{"formula": "Ga2PSb", "sg": "R3m", "case": "-1.2% biaxial strain in the (0001) plane", "xc": "r2SCAN", "lowest optical phonon at the zone centre (negative if imaginary) [cm⁻¹]": 41.25}
{"formula": "Be2CdZn2S5", "sg": "R3m", "case": "at 16 GPa", "xc": "Hartree-Fock", "calculated smallest direct gap [eV]": 10.03}
{"formula": "Mn6GaSn2Si3", "sg": "Cmmm", "case": "at 16 GPa", "xc": "HSE06", "remark": "doubtful: the cell isn't fully relaxed", "volume [Å³/atom]": 12.2}
{"formula": "ZnIr2Ba2", "sg": "R-3m, rhombohedral", "xc": "PBEsol", "remark": "without LO-TO splitting", "top optical phonon [cm-1]": 233}
{"formula": "In5PAs2Sb2", "sg": "Imm2, orthorhombic", "case": "[100]–[001] shear strain: +2.4%", "xc": "PBEsol", "lowest optical phonon at the zone centre (negative if imaginary) [cm⁻¹]": 37.21}
{"formula": "Pt6SiGe3", "sg": "C2/m, monoclinic", "case": "ε_[100] = -0.8%, uniaxial", "xc": "PET-OMAD-S (machine-learned potential)", "volume [Å³/atom]": 15.5}
{"formula": "KCsH2Br4", "sg": "I422, tetragonal", "case": "fixed CsKH2Cl4 cell", "xc": "r²SCANh", "calculated band gap [eV]": 5.91}
{"formula": "Al2ScF9", "sg": "P-3m1, trigonal", "xc": "LDA", "volume [Å³/atom]": 12.7}
{"formula": "ZrGeO4", "sg": "Cmmm, orthorhombic", "xc": "LDA", "static permittivity": 23.0}
{"formula": "AlScSi", "sg": "I4/mmm, tetragonal", "xc": "LDA", "volume [Å³/atom]": 16.4}
{"formula": "GaInTe", "sg": "P3m1, trigonal", "xc": "HSE06", "remark": "without LO-TO splitting", "top optical phonon [cm-1]": 126}
{"formula": "PdKO6Br", "sg": "P312, trigonal", "xc": "r2SCAN", "density [g/cm³]": 4.095, "mean distance to the nearest neighbour [Å]": 1.925, "lattice constant a [Å]": 4.996, "lattice constant c [Å]": 6.030, "mean distance from the K site to its 6 nearest neighbours [Å]": 2.705}
{"formula": "GaInCu2", "sg": "P4/mmm, tetragonal", "case": "fixed Ir2InGa cell", "xc": "r2SCAN", "density of states within about 0.2 eV of the Fermi level [states/eV per atom]": 0.326, "mean Fermi velocity [10⁵ m/s]": 10.47, "Drude plasma energy (mean over directions) [eV]": 8.945, "Drude plasma energy (in the basal plane) [eV]": 8.623, "Drude plasma energy (along c) [eV]": 9.557, "resistivity times mean free path, ρλ (mean over directions) [10⁻¹⁶ Ω m²]": 7.988}
{"formula": "CsIn4Br5", "sg": "I4/m", "xc": "r2SCAN", "calculated smallest direct gap [eV]": 2.273}
{"formula": "Al2CuSc3", "sg": "P4/mmm, tetragonal", "xc": "HISS", "calculated band gap [eV]": 0.00}
{"formula": "SnIn3AgAu", "sg": "Pmm2, orthorhombic", "case": "at a pressure of 1.5 GPa", "xc": "r2SCAN", "remark": "without LO-TO splitting", "top optical phonon [cm-1]": 154}
{"formula": "PtIrTi4", "sg": "P4/mmm, tetragonal", "xc": "HISS", "remark": "without LO-TO splitting", "top optical phonon [cm-1]": 390}
{"formula": "Ca2BiNbO6", "sg": "C2/m", "xc": "HLE17", "hole mass (harmonic mean over directions) [m_e]": 0.617}
{"formula": "Pb2Ag2Se3", "sg": "C2/m, monoclinic", "xc": "PBEsol", "bulk modulus [GPa]": 31}
{"formula": "MnNa3H6", "sg": "R-3, rhombohedral", "xc": "r2SCAN", "lowest optical phonon at the zone centre (negative if imaginary) [cm⁻¹]": -50.97}
{"formula": "SnSr2I6", "sg": "C2/m, monoclinic", "xc": "rVV10", "mean electron mass [m_e]": 0.69}
{"formula": "HfBaP2", "sg": "R-3m, rhombohedral", "xc": "OFR2", "volume [Å³/atom]": 23.9}
{"formula": "MoB4", "sg": "P63/mmc", "xc": "LDA", "energy of formation [eV/atom]": -0.29}
{"formula": "Al2Zn2MgO6", "sg": "R3m, rhombohedral", "xc": "PBEsol", "mean electron mass [m_e]": 0.30}